{"formula": "CdTe/CdTe0.875Se0.125 heterostructure, coherently strained to (001)-oriented CdTe", "xc": "HSE06 with spin–orbit coupling", "E_c(CdTe0.875Se0.125) - E_c(CdTe) [eV]": -0.153, "E_v(CdTe) - E_v(CdTe0.875Se0.125) [eV]": 0.0283, "calculated band gap of CdTe [eV]": 1.27, "calculated band gap of CdTe0.875Se0.125 [eV]": 1.14}
{"formula": "AlP0.25As0.75/Cd0.8125Zn0.1875S heterostructure, coherently strained to (110)-oriented GaAs", "xc": "HSE06 with spin–orbit coupling", "remark": "this method failed a lab check: barrier for electrons", "E_c(Cd0.8125Zn0.1875S) - E_c(AlP0.25As0.75) [eV]": -0.661}
{"formula": "In0.1875Al0.125Ga0.6875As0.875Sb0.125/In0.4375Al0.125Ga0.4375As heterostructure, coherently strained to (001)-oriented GaAs", "xc": "HSE06 with spin–orbit coupling", "E_c(In0.4375Al0.125Ga0.4375As) - E_c(In0.1875Al0.125Ga0.6875As0.875Sb0.125) [eV]": -0.143, "E_v(In0.1875Al0.125Ga0.6875As0.875Sb0.125) - E_v(In0.4375Al0.125Ga0.4375As) [eV]": 0.145, "calculated band gap of In0.1875Al0.125Ga0.6875As0.875Sb0.125 [eV]": 1.00, "calculated band gap of In0.4375Al0.125Ga0.4375As [eV]": 1.00}
{"formula": "InAs/InSb0.25As0.75 heterostructure, coherently strained to (001)-oriented InAs", "xc": "HSE06 with spin–orbit coupling", "E_c(InSb0.25As0.75) - E_c(InAs) [eV]": 0.0663, "E_v(InAs) - E_v(InSb0.25As0.75) [eV]": -0.304, "calculated band gap of InAs [eV]": 0.300, "calculated band gap of InSb0.25As0.75 [eV]": 0.0625}
{"formula": "GaN/In0.25Al0.3125Ga0.4375N heterostructure, coherently strained to (10−10)-oriented GaN", "xc": "HSE06 with spin–orbit coupling", "E_c(In0.25Al0.3125Ga0.4375N) - E_c(GaN) [eV]": -0.281, "calculated band gap of GaN [eV]": 3.22, "calculated band gap of In0.25Al0.3125Ga0.4375N [eV]": 3.01}
{"formula": "GaAs/Ge on Ge(110)", "xc": "HSE06 with spin–orbit coupling", "remark": "this method failed a lab check: barrier for electrons", "E_c(Ge) - E_c(GaAs) [eV]": -0.00792, "lab value": "the interface of Ge with GaAs: conduction band offset 0.27 eV (in size)"}
{"formula": "Si/Si0.875Ge0.125 on Si0.6875Ge0.3125(001)", "xc": "HSE06 with spin–orbit coupling", "E_c(Si0.875Ge0.125) - E_c(Si) [eV]": 0.0989, "E_v(Si) - E_v(Si0.875Ge0.125) [eV]": -0.0607, "calculated band gap of Si [eV]": 0.918, "calculated band gap of Si0.875Ge0.125 [eV]": 0.956}
{"formula": "CdSe/CdSe0.6875Te0.3125 on CdSe0.6875Te0.3125(001)", "xc": "HSE06 with spin–orbit coupling", "E_c(CdSe0.6875Te0.3125) - E_c(CdSe) [eV]": 0.136, "E_v(CdSe) - E_v(CdSe0.6875Te0.3125) [eV]": -0.288, "calculated band gap of CdSe [eV]": 1.30, "calculated band gap of CdSe0.6875Te0.3125 [eV]": 1.14}
{"formula": "KTaO3/LaAl0.5Sc0.5O3 on SrTiO3(001)", "xc": "a dielectric-dependent hybrid with spin–orbit coupling", "remark": "this method failed a lab check: barrier for electrons", "E_c(LaAl0.5Sc0.5O3) - E_c(KTaO3) [eV]": 2.73}
{"formula": "GaP0.0625As0.9375/Al0.1875Ga0.8125As0.125P0.875 heterostructure, coherently strained to (001)-oriented GaAs", "xc": "HSE06 with spin–orbit coupling", "E_c(Al0.1875Ga0.8125As0.125P0.875) - E_c(GaP0.0625As0.9375) [eV]": 0.00777, "E_v(GaP0.0625As0.9375) - E_v(Al0.1875Ga0.8125As0.125P0.875) [eV]": 0.331, "calculated band gap of GaP0.0625As0.9375 [eV]": 1.35, "calculated band gap of Al0.1875Ga0.8125As0.125P0.875 [eV]": 1.69}
{"formula": "Zn0.875Cd0.125Te/Al0.8125Ga0.1875Sb on Al0.125Ga0.875Sb(110)", "xc": "HSE06 with spin–orbit coupling", "remark": "this method failed a lab check: barrier for electrons", "E_c(Al0.8125Ga0.1875Sb) - E_c(Zn0.875Cd0.125Te) [eV]": 0.0270}
{"formula": "In0.0625Al0.9375As/Zn0.5Mg0.5S0.875Se0.125 on GaAs(110)", "xc": "HSE06 with spin–orbit coupling", "remark": "this method failed a lab check: barrier for electrons", "E_c(Zn0.5Mg0.5S0.875Se0.125) - E_c(In0.0625Al0.9375As) [eV]": 0.00736}
{"formula": "In0.25Ga0.75P0.6875Sb0.3125/GaSb0.375As0.625 heterostructure, coherently strained to (001)-oriented GaSb0.375As0.625", "xc": "HSE06 with spin–orbit coupling", "E_c(GaSb0.375As0.625) - E_c(In0.25Ga0.75P0.6875Sb0.3125) [eV]": -0.196, "E_v(In0.25Ga0.75P0.6875Sb0.3125) - E_v(GaSb0.375As0.625) [eV]": -0.160, "calculated band gap of In0.25Ga0.75P0.6875Sb0.3125 [eV]": 1.12, "calculated band gap of GaSb0.375As0.625 [eV]": 0.766}
{"formula": "Hg0.1875Mg0.8125S0.625Te0.375/Zn0.625Cd0.375Se0.0625Te0.9375 heterostructure, coherently strained to (001)-oriented ZnTe", "xc": "HSE06 with spin–orbit coupling", "E_c(Zn0.625Cd0.375Se0.0625Te0.9375) - E_c(Hg0.1875Mg0.8125S0.625Te0.375) [eV]": 0.255, "E_v(Hg0.1875Mg0.8125S0.625Te0.375) - E_v(Zn0.625Cd0.375Se0.0625Te0.9375) [eV]": -0.792, "calculated band gap of Hg0.1875Mg0.8125S0.625Te0.375 [eV]": 2.09, "calculated band gap of Zn0.625Cd0.375Se0.0625Te0.9375 [eV]": 1.56}
{"formula": "Cd0.625Zn0.375Se/Cd0.4375Mg0.5625S0.0625Se0.9375 heterostructure, coherently strained to (001)-oriented InP", "xc": "HSE06 with spin–orbit coupling", "E_c(Cd0.4375Mg0.5625S0.0625Se0.9375) - E_c(Cd0.625Zn0.375Se) [eV]": 0.435, "E_v(Cd0.625Zn0.375Se) - E_v(Cd0.4375Mg0.5625S0.0625Se0.9375) [eV]": 0.426, "calculated band gap of Cd0.625Zn0.375Se [eV]": 1.62, "calculated band gap of Cd0.4375Mg0.5625S0.0625Se0.9375 [eV]": 2.48}
{"formula": "SrZrO3/PbZrO3 heterostructure, coherently strained to (001)-oriented NdScO3", "xc": "a dielectric-dependent hybrid with spin–orbit coupling", "remark": "this method failed a lab check: barrier for electrons", "E_c(PbZrO3) - E_c(SrZrO3) [eV]": -1.21}
{"formula": "Ga0.5625In0.4375Sb/InSb0.625As0.375 heterostructure, coherently strained to (001)-oriented InSb0.625As0.375", "xc": "HSE06 with spin–orbit coupling", "remark": "a layer has next to no gap", "E_c(InSb0.625As0.375) - E_c(Ga0.5625In0.4375Sb) [eV]": -0.295, "E_v(Ga0.5625In0.4375Sb) - E_v(InSb0.625As0.375) [eV]": 0.161, "calculated band gap of Ga0.5625In0.4375Sb [eV]": 0.108, "calculated band gap of InSb0.625As0.375 [eV]": -0.0267}
{"formula": "LaGa0.75Sc0.25O3/K0.5Ag0.5Nb0.75Sb0.25O3 on KTaO3(001)", "xc": "a dielectric-dependent hybrid with spin–orbit coupling", "remark": "this method failed a lab check: barrier for electrons", "E_c(K0.5Ag0.5Nb0.75Sb0.25O3) - E_c(LaGa0.75Sc0.25O3) [eV]": -3.23}
{"formula": "ZnO/Zn0.8125Mg0.1875O heterostructure, coherently strained to (0001)-oriented GaN", "xc": "HSE06 with spin–orbit coupling", "E_c(Zn0.8125Mg0.1875O) - E_c(ZnO) [eV]": 0.248, "calculated band gap of ZnO [eV]": 2.46, "calculated band gap of Zn0.8125Mg0.1875O [eV]": 2.84}
{"formula": "In0.8125Ga0.1875As0.3125P0.6875/In0.8125Ga0.1875As0.5P0.5 heterostructure, coherently strained to (001)-oriented InAs0.625P0.375", "xc": "HSE06 with spin–orbit coupling", "E_c(In0.8125Ga0.1875As0.5P0.5) - E_c(In0.8125Ga0.1875As0.3125P0.6875) [eV]": -0.0652, "E_v(In0.8125Ga0.1875As0.3125P0.6875) - E_v(In0.8125Ga0.1875As0.5P0.5) [eV]": -0.0478, "calculated band gap of In0.8125Ga0.1875As0.3125P0.6875 [eV]": 0.859, "calculated band gap of In0.8125Ga0.1875As0.5P0.5 [eV]": 0.746}
{"formula": "Cd0.6875Zn0.3125Se/Zn0.5Cd0.4375Mg0.0625S0.6875Se0.3125 heterostructure, coherently strained to (001)-oriented InP", "xc": "HSE06 with spin–orbit coupling", "E_c(Zn0.5Cd0.4375Mg0.0625S0.6875Se0.3125) - E_c(Cd0.6875Zn0.3125Se) [eV]": 0.328, "E_v(Cd0.6875Zn0.3125Se) - E_v(Zn0.5Cd0.4375Mg0.0625S0.6875Se0.3125) [eV]": 0.304, "calculated band gap of Cd0.6875Zn0.3125Se [eV]": 1.56, "calculated band gap of Zn0.5Cd0.4375Mg0.0625S0.6875Se0.3125 [eV]": 2.19}
{"formula": "CdS0.3125Se0.6875/CdSe on GaSb(001)", "xc": "HSE06 with spin–orbit coupling", "E_c(CdSe) - E_c(CdS0.3125Se0.6875) [eV]": -0.0300, "E_v(CdS0.3125Se0.6875) - E_v(CdSe) [eV]": -0.0893, "calculated band gap of CdS0.3125Se0.6875 [eV]": 1.51, "calculated band gap of CdSe [eV]": 1.39}
{"formula": "Zn0.25Mg0.75S0.4375Te0.5625/ZnSe0.0625Te0.9375 on ZnTe(001)", "xc": "HSE06 with spin–orbit coupling", "E_c(ZnSe0.0625Te0.9375) - E_c(Zn0.25Mg0.75S0.4375Te0.5625) [eV]": 0.156, "E_v(Zn0.25Mg0.75S0.4375Te0.5625) - E_v(ZnSe0.0625Te0.9375) [eV]": -0.804, "calculated band gap of Zn0.25Mg0.75S0.4375Te0.5625 [eV]": 2.54, "calculated band gap of ZnSe0.0625Te0.9375 [eV]": 1.89}
{"formula": "Ga0.5In0.5P/Ga0.125In0.875P heterostructure, coherently strained to (001)-oriented Ga0.125In0.875P", "xc": "HSE06 with spin–orbit coupling", "E_c(Ga0.125In0.875P) - E_c(Ga0.5In0.5P) [eV]": -0.222, "E_v(Ga0.5In0.5P) - E_v(Ga0.125In0.875P) [eV]": 0.138, "calculated band gap of Ga0.5In0.5P [eV]": 1.53, "calculated band gap of Ga0.125In0.875P [eV]": 1.45}
{"formula": "GaSb/GaAs0.3125Sb0.6875 on GaAs0.3125Sb0.6875(001)", "xc": "HSE06 with spin–orbit coupling", "E_c(GaAs0.3125Sb0.6875) - E_c(GaSb) [eV]": -0.342, "E_v(GaSb) - E_v(GaAs0.3125Sb0.6875) [eV]": 0.246, "calculated band gap of GaSb [eV]": 0.701, "calculated band gap of GaAs0.3125Sb0.6875 [eV]": 0.605}
{"formula": "GaAs/CdS heterostructure, coherently strained to (110)-oriented In0.1875Ga0.8125As", "xc": "HSE06 with spin–orbit coupling", "remark": "this method failed a lab check: barrier for electrons", "E_c(CdS) - E_c(GaAs) [eV]": -0.347}
{"formula": "Sn0.125Si0.875/Ge heterostructure, coherently strained to (001)-oriented Sn0.125Si0.875", "xc": "HSE06 with spin–orbit coupling", "E_c(Ge) - E_c(Sn0.125Si0.875) [eV]": 0.420, "E_v(Sn0.125Si0.875) - E_v(Ge) [eV]": -0.555, "calculated band gap of Sn0.125Si0.875 [eV]": 0.829, "calculated band gap of Ge [eV]": 0.694}
{"formula": "In0.1875Al0.6875Ga0.125P/In0.125Al0.5625Ga0.3125P heterostructure, coherently strained to (110)-oriented AlAs", "xc": "HSE06 with spin–orbit coupling", "E_c(In0.125Al0.5625Ga0.3125P) - E_c(In0.1875Al0.6875Ga0.125P) [eV]": 0.0403, "E_v(In0.1875Al0.6875Ga0.125P) - E_v(In0.125Al0.5625Ga0.3125P) [eV]": -0.106, "calculated band gap of In0.1875Al0.6875Ga0.125P [eV]": 2.09, "calculated band gap of In0.125Al0.5625Ga0.3125P [eV]": 2.03}
{"formula": "CaHfO3/AgNbO3 heterostructure, coherently strained to (001)-oriented GdScO3", "xc": "a dielectric-dependent hybrid with spin–orbit coupling", "remark": "this method failed a lab check: barrier for electrons", "E_c(AgNbO3) - E_c(CaHfO3) [eV]": -3.23}
{"formula": "In0.625Al0.0625Ga0.3125P/GaAs on GaAs(001)", "xc": "HSE06 with spin–orbit coupling", "E_c(GaAs) - E_c(In0.625Al0.0625Ga0.3125P) [eV]": -0.0839, "E_v(In0.625Al0.0625Ga0.3125P) - E_v(GaAs) [eV]": -0.449, "calculated band gap of In0.625Al0.0625Ga0.3125P [eV]": 1.84, "calculated band gap of GaAs [eV]": 1.30}
{"formula": "Ga0.5Al0.5Sb/Ga0.625Al0.375Sb heterostructure, coherently strained to (001)-oriented InP0.6875Sb0.3125", "xc": "HSE06 with spin–orbit coupling", "E_c(Ga0.625Al0.375Sb) - E_c(Ga0.5Al0.5Sb) [eV]": -0.0581, "E_v(Ga0.5Al0.5Sb) - E_v(Ga0.625Al0.375Sb) [eV]": -0.0551, "calculated band gap of Ga0.5Al0.5Sb [eV]": 1.18, "calculated band gap of Ga0.625Al0.375Sb [eV]": 1.06}
{"formula": "In0.125Al0.875As0.875P0.125/AlAs on AlAs0.9375Sb0.0625(001)", "xc": "HSE06 with spin–orbit coupling", "E_c(AlAs) - E_c(In0.125Al0.875As0.875P0.125) [eV]": -0.0219, "E_v(In0.125Al0.875As0.875P0.125) - E_v(AlAs) [eV]": 0.0343, "calculated band gap of In0.125Al0.875As0.875P0.125 [eV]": 1.93, "calculated band gap of AlAs [eV]": 1.95}